Simulation summary

Formula; System; Theory; Result
gaseous PdI2⁻; doublet, anion of: palladium diiodide; ωB97X-D3(BJ); "Pd-I distance (center to ligand) 2.608 Å; I-Pd-I angle 180 degrees"
gaseous PdI2; -; PBE0-D3(BJ); "Pd-I distance (centre to ligand) 2.460 Å; intrinsic atomic orbital charge on the central Pd 0.28 e; Bader charge on the central Pd 0.17 e"